ordered Hf0.5Zr0.5O2 (Pc), hafnium-site magnesium, polar orthorhombic phase, Hf and Zr in alternate (001) planes, charge -1, spin 1/2, about C1 symmetry, nucleus: Zr with 7 O at 2.01 to 2.28 Å, 2.28 Å from the atom with the most spin; hybrid DFT (HSE06); e²qQ/h (⁹¹Zr) -35.6 MHz; η_Q 0.49; Voronoi atomic spin population ρ -0.010 electrons; spin-up minus spin-down s occupation in the atom's PAW sphere -0.002 electrons; d-orbital spin population in the atom's PAW sphere -0.008 electrons
monoclinic ZrO2 (P21/c), vacancy of O next to a vacancy of Zr, charge -1, spin 1/2, on the O site with 3 Zr at a mean 2.09 Å, about C1 symmetry, nucleus: Zr with 7 O at 2.05 to 2.27 Å, 4.63 Å from the atom with the most spin; PBEsol on HSE06 geometries (remark: this charge is never the stable one); e²qQ/h (⁹¹Zr) -23.8 MHz; Voronoi atomic spin population ρ 0.003 electrons